* gaseous Sn(SH)3, name: tris(sulfanyl)tin: r2SCAN-D4//ωB97X-D3(BJ) (remark: not checked against measurements) vertical ionization energy 7.99 eV, adiabatic ionization energy 7.29 eV, vertical electron affinity 2.24 eV, adiabatic electron affinity 3.01 eV, anion vertical detachment energy 3.43 eV
* amorphous Si3N4 surface with 4.3 NH2 nm⁻² and 4.3 NH nm⁻², reaction [C5H7O2]* + Ru(cymene)(chd) → [C5H7O2]Ru(cymene)* + chd (Ru(cymene)(chd) = (1,3-cyclohexadiene)(p-cymene)ruthenium) at a full inhibitor layer of acetylacetone (enol) (bound by Hacac + NH2* → C5H7O2* + NH3; 3.4 per nm²), less one molecule per cell,, supercell area of 1.16 nm²: r2SCAN+rVV10 (remark: not checked against measurements; from a constrained structure, not a true saddle; its edge-sharing tetrahedra may be unusually reactive; one patch of a glass that a learned potential made; the products lie above the transition state; the slab has a lower form) transition-state energy (relative to the separated reactants) 1.85 eV
* ferroelectric t-PbTiO3(001) (P4mm) between (001)-oriented platinum plates with no voltage across them, 17 cation planes thick, ending in PbO, fcc Pt strained to fit the film, abrupt single-domain model, with La in place of all the outermost cations at its top interface, polarized toward the top interface, planes counted from the interface that the polarization points away from: r2SCAN+rVV10 (remark: not checked against measurements) out-of-plane polar cation-anion offset in cation plane 13 0.26 Å, out-of-plane polar cation-anion offset in cation plane 14 0.21 Å, out-of-plane polar cation-anion offset in cation plane 15 0.26 Å, out-of-plane polar cation-anion offset in cation plane 16 0.16 Å, out-of-plane polar cation-anion offset in cation plane 17 0.46 Å
* the reaction CHNC(CH3)NC* → CNC(CH3)NC* + H* on Ni(111): harmonic transition-state theory on RPBE//rev-vdW-DF2 log10 of the forward rate constant in s⁻¹ (200 °C) 13.0, log10 of the forward rate constant in s⁻¹ (300 °C) 13.1, log10 of the forward rate constant in s⁻¹ (400 °C) 13.1, log10 of the backward rate constant in s⁻¹ (300 °C, per site at unit coverages) 4.2
* silver (Ag) in Fm-3m, no. 225, under (111)[11-2] shear, all other stress components relaxed: GGA-PBEsol (remark: the same calculation in r2SCAN missed its lab check) ideal shear strength (first peak of the true stress) 1.51 GPa
* a free-standing (111) film of 3 cation layers cut from polar orthorhombic (Pca21) HfO2, polar axis c, with 4 H2O taken up on each face and 1 × (H⁺ taken off on the positive face and H⁺ added on the negative face) per 45 Å² cell: r2SCAN on r2SCAN+rVV10 geometries (remark: not checked against measurements; some molecules are loosely bound and turn easily; sensitive to the arrangement of H) vacuum level at the polarization's positive face minus that at its negative face 0.87 eV
* InGaZnO4 in a low-density amorphous state at 4.75 g/cm³, Zn atom (bonded to 4 O; 2.39 Å from the defect) at interstitial H (charge +1; as a hydroxyl; nearest metals Zn at 2.4 Å, Ga at 2.5 Å, Ga at 2.6 Å, In at 2.8 Å and In at 3.0 Å): r²SCAN (remark: such values missed their lab check; a learned potential made the glass; includes a lasting rearrangement of the glass) quadrupole coupling C_Q of ⁶⁷Zn 28.3 MHz, field-gradient asymmetry η 0.86
* gas-phase ion-pair formation e⁻ + YCl3(SMe2) → YCl3⁻ + Me2S⁺ + e⁻: B2GP-PLYP-D3(BJ)//ωB97X-D3(BJ) (remark: not checked against measurements) thermochemical threshold energy at 0 K 8.39 eV
* Cs7O in P-6m2, r2SCAN structure: LAK product ρλ of resistivity and mean free path (constant mean free path, along a) 73.8 ×10⁻¹⁶ Ω m², product ρλ of resistivity and mean free path (constant mean free path, along c) 72.6 ×10⁻¹⁶ Ω m², product ρλ of resistivity and mean free path (constant mean free path, from the conductivity's mean over directions) 73.4 ×10⁻¹⁶ Ω m²
* gaseous S(OH), name: hydroxosulfur: ωB97M-V//ωB97X-D3(BJ) change in the cation's energy on relaxing from the neutral's geometry -0.20 eV, change in the anion's energy on relaxing from the neutral's geometry -0.23 eV
* polar orthorhombic (Pca21) HfO2 with Tm on 12.5% of the cation sites and compensating vacancies on 3.12% of the O sites, stress-free, one quasi-random Hf28Tm4O62 cell: r2SCAN+rVV10 (remark: not checked against measurements) Hill bulk modulus 215 GPa, Hill shear modulus 95 GPa
* (101) surface of α-cristobalite SiO2 with a single-silanol density of 4.9 nm⁻², Cl atom (in C3H7ClSi; bonded to Si; accepting an H bond from O) of the adsorbed product of the step O-Si(nPr)Cl2* + H → O-Si(nPr)Cl* + HCl (earlier: Si(nPr)Cl3 binds at O-H and loses Cl as HCl), areal coverage of 0.61 per square nanometer: r2SCAN+rVV10 (remark: the product may have lower forms) bond length Cl-Si 2.08 Å, hydrogen-bond length from H to its acceptor (accepted from O) 2.35 Å, height above the adsorbate-free surface's top heavy atom 2.2 Å
* diamond cubic Si in Fd-3m, C migration by the vacancy mechanism, path: the lowest for long-range travel, on Si's site, paired with a vacancy of Si, charge 0: r²SCAN (remark: a change of spin could lower the barrier; a rival form or path lies close; this method missed its lab check) migration volume (positive if pressure raises the barrier) 2.7 Å³, slope of the migration barrier with tensile biaxial strain in the (001) plane (minimum over orientations) -132 meV/%, slope of the migration barrier with tensile biaxial strain in the (001) plane (maximum over orientations) 51 meV/%, slope of the migration barrier with tensile strain under uniaxial stress along [110] (minimum over orientations) -151 meV/%, slope of the migration barrier with tensile strain under uniaxial stress along [110] (maximum over orientations) 45 meV/%
* product complex of the gas-phase ligand exchange Al(N(CH3)2)3 + AlH3 → AlH(N(CH3)2)2 + AlH2(N(CH3)2), spin multiplicity 1: PBE0-D3(BJ)//ωB97X-D3(BJ) (remark: not checked against measurements) enthalpy at 298 K relative to the separated reactants -253.1 kJ/mol
* gas-phase dissociative ionization e⁻ + SeMe(SiH3) → SeMe + SiH3⁺ + 2 e⁻: CCSD(T)//ωB97X-D3(BJ) (remark: not checked against measurements) thermochemical threshold energy at 0 K 11.19 eV
* bare TiN(100) surface, C atom (bonded to F and 2 C; one of 2 alike) of intact adsorbed hexafluorobutadiene, areal coverage of 0.86 per square nanometer: r2SCAN on r2SCAN+rVV10 geometries (remark: partly dissociated, with a bond stretched by over 18%; at best metastable, as a reacted form is lower) Bader charge of C (ground state) 0.55 e, Bader charge of C (with the core hole, counting its charge) -0.53 e, adsorbate's gain of Bader electrons with the core hole (which overstates the charge transfer) 0.88